DFT results

formula	system	method	remark	result
4H-SiC	Al$_{\mathrm{Si}}$–Si$_{\mathrm{C}}$ complex, most stable geometry for each charge state	DD-r²SCAN	not checked against measurements	ε(0/+) − E$_v$ 0.82 eV; dε(+1/0)/dP, referenced to the VBM 13 meV/GPa; pressure coefficient of the (+1/0) transition level relative to the conduction band, as depth below the CBM -10 meV/GPa
a-InGaO (In:Ga = 1:2)	O atom (bonded to 1 In and 2 Ga; to 3 Ga without the defect; 3.82 Å from the defect) at an O vacancy (charge +2; the missing O was bonded to 2 Ga; nearest metals Ga at 1.9 Å, Ga at 2.7 Å, Ga at 2.8 Å, In at 2.8 Å and Ga at 3.1 Å)	DFT (r2SCAN)	not checked against measurements; a learned potential made the glass; without the cell's charged background, about 0.2 eV higher per unit of positive charge; with the core hole its sign may differ	initial-state ΔBE(O 1s) vs. the O mean in the defect-free film 0.16 eV; O 1s binding energy shift in the initial-state approximation, relative to the same atom without the defect -0.06 eV